DFT results

bond scission step AlCl$_2$* → AlCl* + Cl* on the Al/Co-terminated (110) facet of CoAl at an initial coverage of 5.5 P* per nm², 0.91 nm² cell / rev-vdW-DF2 (remark: this method puts whole depositions too far uphill; the program warned about an electronic state) / reaction energy (each species adsorbed separately) 0.82 eV
GeSe$_2$ in non-crystalline form, reaction Ge-Se + H2O → Ge-OH + H-Se of one molecule with one Ge-Se bond, at one 2.36 Å bond picked as typical, with the attacked Ge bonded to 4 Se, and the leaving Se to 2 Ge at an angle of 95° to the bond, at the transition state / r2SCAN+rVV10 (remark: a learned potential made the glass; a higher saddle may lie on the way) / imaginary wavenumber with the rest of the glass held still 587 cm-1 / distance from the attacked Ge to the leaving Se 3.43 Å / distance from the attacked Ge to the molecule's O 1.88 Å / distance from the molecule's O to the transferred H 1.22 Å / distance from the leaving Se to the transferred H 1.77 Å
antipolar orthorhombic (Pbca) Hf0.75Zr0.25O2 with Ga on 6.25% of the cation sites and compensating vacancies on 1.56% of the O sites, stress-free, one quasi-random Hf23Zr7Ga2O63 cell / r²SCAN (remark: not checked against measurements) / energy relative to the polar Pca21 phase -1.9 meV per formula unit
oxygen vacancy near the HfO$_2$/Ge(001) interface, 0.4 Å into the amorphous HfO2 from interface 1, the upper (001) face of Ge against HfO2, at a site bonded to 2 Ge + 1 Hf / HISS (remark: one site in one model; one charge is only metastable; a nearby site is lower; a lower state of another sort isn't counted; includes a wider rearrangement of the stack; a lower structure may be missing; a broken-symmetry spin state; the same calculation in HSE06 missed its lab check) / transition level above valence band of Ge (+2/0) -0.06 eV
self-trapped holes (a peroxide at charge +2) in amorphous Ga-Zn oxide (Ga:Zn = 2:1), Fermi level at the conduction band minimum, against the perfect film / HSE (remark: a learned potential made the glass; not checked against measurements, and a related check on crystals missed) / standard deviation over sites at the top of the valence band of the formation energy (charge +2) 0.32 eV
Fd-3m silicon host with beryllium impurities at 3.12% occupancy of the Si site (1.5×10²¹ cm⁻³), periodic array of neutral dopants, at the undoped r2SCAN lattice, no spin-orbit coupling / TASK on r2SCAN geometries (remark: the same calculation in HSE06 missed its lab check) / calculated change in the band gap (undoped host with as many holes in jellium) 0.068 eV / optical effective mass (undoped host with as many holes in jellium) 0.405 m_e / unscreened plasma energy (undoped host with as many holes in jellium) 3.25 eV
α-cristobalite SiO$_2$(101) with a single-silanol density of 4.9 nm⁻², band of the symmetric Mo-Cl stretch of Cl bonded to Mo (mixed with the skeletal bend at Mo bonded to two Cl, N and two O; one mode per cell) at the reacting site after the step O-MoOCl3* + NH3 → O-MoOCl2(NH2)* + HCl (earlier: MoOCl4 binds at O-H and loses Cl as HCl), 1.6 nm² cell / GGA-PBEsol (remark: not checked against measurements; the product may have lower forms; less sure, as it couples to atoms that were held; rough, from few k-points) / infrared intensity (per cell, summed over both in-plane directions) 110 km/mol
divanadium nitride [P$\bar{3}$1m, No. 162], Mg diffusion by exchange with a vacancy, on V's site, paired with a vacancy of V / RPBE on r2SCAN geometries (remark: not checked against measurements) / solute-vacancy binding energy (positive if they attract) 0.24 eV
initially clean Ru(10$\bar{1}$0) with 13.1 O atoms added per nm², recoil ejection of O from the surface, kick along the outward normal to the O atom, which has 2 O-Ru bonds to the surface and is outermost, 0.92 nm² cell at 0 K / PBEsol on r2SCAN geometries (remark: the same calculation in r2SCAN missed its lab check on differences between elements' cohesive energies) / frozen-atom removal energy (to take neutral O far away with every atom frozen) 5.62 eV
product complex of the gas-phase silylation MoHCp(CO)3 + SiH4 → MoH(SiH3)(CO)3 + CpH, singlet / r2SCAN-D4//ωB97X-D3(BJ) (remark: not checked against measurements) / enthalpy at 298 K relative to the separated reactants 64.3 kJ/mol
Al2O3 on Si(001), Si atom (bonded to 1 O at 1.66 Å and 2 Si at 2.33 to 2.34 Å; 0.0 Å from the defect's centre; 0.6 Å into the Si from the interface) at a Si dangling bond (backed by two Si and one O) (charge 0; spin moment 1 μB; 0.6 Å into the Si from the interface) in a stack / HSE (remark: one small model of the interface) / intrinsic-atomic-orbital (IAO) charge of Si (ground state) 0.54 e
HZO [Pc, No. 7], H at an interstitial site paired with Al replacing Zr, net spin 0 μB at charge 0 and 1 μB at charge -1 / HISS (remark: one charge is never the lowest (negative U); from an extrapolated curve; such values missed their lab check) / relaxation energy (charge -1, from the geometry of charge 0) 0.98 eV / Huang Rhys factor (charge -1, from the geometry of charge 0) 21
corundum (aluminum oxide), native Al interstitial, net spin 0 μB at charge -1 and 1 μB at charge -2, in a metastable form at charge -1 / HSE06 + one-dimensional multiphonon theory (remark: a lower electronic state was found; from an extrapolated curve; other routes probably dominate; such values missed their lab check badly, and real capture can be far faster) / direct multiphonon capture cross-section at 300 K (electron capture at charge -1) 3.2e-24 cm² / direct multiphonon capture cross-section at 450 K (electron capture at charge -1) 9.3e-23 cm² / direct multiphonon capture coefficient at 300 K (electron capture at charge -1) 6.1e-17 cm³/s / activation energy of the capture cross-section near 300 K (electron capture at charge -1) 0.23 eV
bare Pd(111) slab, surface Pd atom (bonded to 9 Pd, and to F of the adsorbate; level with the adsorbate-free surface's top heavy atom; one of 8 alike) beside reacted ClF3 (split into Cl (on Pd) and 3 × F (on Pd)), coverage 0.95 per nm² / r2SCAN on r2SCAN+rVV10 geometries (remark: other products may be lower) / Bader charge of Pd (ground state) 0.17 e / Bader charge of Pd (with the core hole, counting its charge) 0.30 e / range of the initial-state Pd 3d5/2 shifts over the like atoms (highest less lowest) 0.42 eV
reaction 12/5 Ti5Si3(s) + Ti(CH3)Cl3(g) → 9/5 Ti5Si4(s) + 3/2 TiCl2(s) + 3/2 TiH2(s) + TiC(s) / r2SCAN+rVV10//rev-vdW-DF2 (remark: this method missed its lab check, putting depositions too far uphill) / electronic reaction energy -3.65 eV / reaction free energy with each gas at 1 bar (200 °C) -2.32 eV / reaction free energy with each gas at 1 bar (300 °C) -2.02 eV / reaction free energy with each gas at 1 bar (400 °C) -1.72 eV
amorphous In-Ga oxide (In:Ga = 1:2), O atom (bonded to 1 In and 3 Ga; 3.88 Å from the defect) at an O vacancy (charge +2; the missing O was bonded to 3 In and 1 Ga; nearest metals Ga at 2.3 Å, In at 2.3 Å, In at 2.4 Å, In at 2.7 Å and Ga at 2.9 Å) / r²SCAN (remark: such values missed their lab check; a learned potential made the glass) / quadrupole coupling C_Q of ¹⁷O 3.39 MHz / field-gradient asymmetry η 0.73
Br-covered (5.1 per nm²) rearranged C54-TiSi$_2$(001), starting from the bare surface, reaction HBr(g) → Br(surface) + 1/2 H2(g), 1.57 nm² cell / r2SCAN+rVV10 (remark: not checked against measurements; a rebuilt layer, which a real surface needn't reach) / mean reaction energy (from zero up to this coverage) -1.97 eV
reaction SiH3Cl* → SiH3* + Cl* on Si-terminated MnP-type RhSi(011) (axes b < a < c) precovered with 4.4 CH2CHCH2 per nm², 1.58 nm² cell / optB88-vdW//rev-vdW-DF2 (remark: not checked against measurements; an adsorbed state may be short-lived; the layer rearranges into a higher form than its reference, and a lower one may exist) / reaction energy (each species adsorbed separately) -0.08 eV
In interstitial in a-HfO$_2$, charge 0, mean over cells' lowest sites / DD-PBE0 on r2SCAN geometries (remark: not checked against measurements; a learned potential made the glass; charge or spin leaves the guest in some cells) / solution energy (against a free In atom) 0.62 eV
H interstitial near the interfaces of HfO$_2$ on SiO$_2$ on Si(110), 0.6 Å into the Si from interface 1, the upper (110) face of Si against SiO2, bonded to 1 Si at charge +1, bonded to 1 Si at charge -1 / TASK (remark: one site in one model; its depth differs with its charge; the same calculation in HSE06 missed its lab check) / effective correlation energy U (charge 0) -0.51 eV
adsorbate-free GaN(10$\bar{1}$0), recoil ejection of Ga from the surface, kick along the outward normal to the Ga atom, which has 3 Ga-N bonds to the surface and lies 0.26 Å below the highest atom, 0.99 nm² cell at 0 K / RPBE on r2SCAN geometries (remark: not checked against measurements) / frozen-atom removal energy (to take neutral Ga far away with every atom frozen) 7.70 eV
HfO$_2$:La (Pca2₁, 6.25% cation-site substitution, 1.56% of O sites vacant for charge balance), (001) film at 0% biaxial strain, one quasi-random Hf30La2O63 cell, uniform polarization reversal with oxygen crossing the cation planes, through Pbcm / r2SCAN+rVV10 (remark: not checked against measurements) / switching barrier 155.4 meV per formula unit / energy of the reversed state relative to the start, with the dopants left in place 5.8 meV per formula unit / spontaneous polarization (half the charge switched along c) 66.5 μC/cm²
bare anatase TiO2(101), surface Ti atom (bonded to 3 O, and to N of the adsorbate; 0.9 Å above the adsorbate-free surface's top heavy atom) beside the adsorbed product of the step Hf(NMe2)3* → Hf(NMe2)2* + NMe2* (earlier: Hf(NMe2)4 dissociates at its bond to NMe2), coverage 0.86 per nm² / r2SCAN ΔSCF on r2SCAN+rVV10 geometries (remark: its lab check passed, but had no case like this; the product may have lower forms; less sure, as electrons probably drifted into a level that the hole pulls down; less sure for a transition metal in a compound) / core-level Ti 2p3/2 binding-energy shift (relative to the substrate's own line) -1.16 eV / final-state (screening) part of the Ti 2p3/2 shift (relative to the substrate's own line) 0.20 eV
aluminum nitride, Pd replacing Al, charge +1, spin 1, about C3v symmetry, nucleus: Al with 4 N at 1.87 to 1.93 Å, 3.19 Å from the atom with the most spin, mean of 3 alike / HSE (remark: the isotropic part lacks core polarization) / isotropic ²⁷Al hyperfine coupling a 3.58 MHz / axial ²⁷Al hyperfine coupling b (A∥ = a + 2b) 0.47 MHz